Calculations on LiAgCO3 [P1] (P1 order with 67% unlike pairs) with PBE+D3 (remark: doubtful: it includes the strain energy of another functional's geometry) yield an energy difference ΔE with respect to the P21 arrangement having 67% dissimilar-atom pairs of 7.156 meV/atom.